Calculated properties

r2SCAN meta-GGA gives spinel magnesium indate (space group No. 227) a computed lowest direct bandgap of 2.604 eV.
DFT (PBEsol) predicts that Rb3Ag3Bi2 (space group P-6m2) (on the lattice of K3Ag3Bi2) has a D(E) averaged from about 0.2 eV below to about 0.2 eV above EF of 0.168 states/eV per atom.